First-principles data

| formula | symmetry | system | theory | result |
|---|---|---|---|---|
| orthorhombic RbNaLiAlAs$_2$ | Pbcm | - | HSE06+D3 | volume 21.9 A^3/atom |
| orthorhombic CaAl$_2$ON$_2$ | Cmc2$_1$ | (010) face | DFT (r2SCAN) | surface energy σ 1.85 J/m² |
| monoclinic Fe$_2$Al$_3$ | C2/m | (301) face | DFT (r2SCAN) | workfunction 4.37 eV |
| tetragonal CaTiN$_2$ | P4/nmm | (001) face | DFT (r2SCAN) | E$_{vac}$ − E$_{VBM}$ 3.18 eV |
| Si(CN2)2 | P-4n2 | - | DFT (r2SCAN) | formation energy per atom -0.22 eV atom⁻¹ |
| Cs4Zn3F10 | Cmce | - | DFT (r2SCAN) | G 16 GPa; Young's modulus of elasticity 42 GPa |
| K2NbF7 | P21/c | - | DFT (r2SCAN) | total magnetic moment per atom 0.00 μB/atom |
| KTeOF5 | P4/nmm | - | hybrid DFT (HSE06) | calculated bandgap 5.33 eV |
| tetragonal TcSn$_{16}$Ge$_8$Si$_7$ | P$\bar{4}$ | - | DFT (r2SCAN) | maximum local magnetic moment 2.20 μ_B; net magnetization 0.04 T |
| rhombohedral NaMg$_2$Ti$_2$Nb$_6$N$_{11}$ | R$\bar{3}$m | - | DFT (r2SCAN) | formation energy per atom -1.36 eV atom⁻¹ |
| orthorhombic Ba$_2$MnO$_3$ | Pnma | - | r2SCAN+U | mass density 5.93 g/cm^3 |
| rhombohedral Hf$_2$Zr$_7$InC$_8$Sb | R3m | - | DFT (r2SCAN) | mass density 7.82 g/cm^3; decomposition energy (negative if stable) 22 meV per atom; E$_{coh}$ per atom 7.17 eV atom⁻¹; DOS(E$_F$) 0.25 per eV per atom |
| tetragonal Zr$_3$Ru$_4$Bi | P4/mmm | - | r2SCAN+rVV10 | mass density 10.39 g/cm^3; decomposition energy (negative if stable) 110 meV per atom; E$_{coh}$ per atom 6.33 eV atom⁻¹; DOS(E$_F$) 0.31 per eV per atom |
| monoclinic LiNi$_7$Mo$_8$O$_{32}$ | Pm | - | DFT (r2SCAN) | total magnetic moment per atom 0.00 μB/atom |
| cubic Ga$_4$Si$_9$P$_{10}$Te$_3$ | Pm$\bar{3}$ | - | r2SCAN+rVV10 | bulk modulus 96 GPa |
| hexagonal Hf$_3$Ta$_2$W$_2$B$_6$C$_4$ | P$\bar{6}$m2 | - | DFT (r2SCAN) | bulk modulus 297 GPa |
| Sc3V7C8 | R-3m | - | DFT (r2SCAN) | bulk modulus 221 GPa |
| orthorhombic Cs$_2$ZnHfS$_4$ | Fddd | - | DFT (r2SCAN) | bulk modulus 17 GPa |
| tetragonal HgIn$_2$SnP$_4$ | P$\bar{4}$2m | - | r2SCAN+rVV10 | total magnetic moment per atom 0.00 μB/atom |
| MgZn2In3Al4SnSbN12 | P1 | - | DFT (r2SCAN) | volume 12.7 A^3/atom |
| trigonal In$_{34}$WN$_{36}$ | P3 | - | DFT (r2SCAN) | total magnetic moment per atom 0.00 μB/atom |
| hexagonal LaTaNi$_2$Si$_2$ | P6$_3$/mmc | - | DFT (r2SCAN) | formation energy per atom -0.69 eV atom⁻¹ |
| cubic Zr$_2$TcFe | Fm$\bar{3}$m | - | DFT (r2SCAN) | maximum local magnetic moment 1.05 μ_B; net magnetization 0.00 T; magnitude of the spin polarization at the Fermi level 0.00 %; FM stabilisation energy against the most favourable competing order -28.6 meV per magnetic atom |
| monoclinic CsGe$_2$SiP$_3$ | C2/m | - | r2SCAN+rVV10 | bulk modulus 28 GPa |